Calculated properties

According to r²SCAN+rVV10, the reaction HfCp(NMe2)3 → C11H22HfN3* + H* (by C-H scission; HfCp(NMe2)3 = (cyclopentadienyl)tris(dimethylamido)hafnium) at a full inhibitor layer of ethanethiol (bound by EtSH → C2H5S* + ½ H2; 6.3 per nm²) on bare Ru(0001) (1.57 nm² cell) (remark: not checked against measurements; a product has no bond to the surface, and might desorb) has an energy change of reaction from isolated reactants to adsorbed products of 0.50 eV.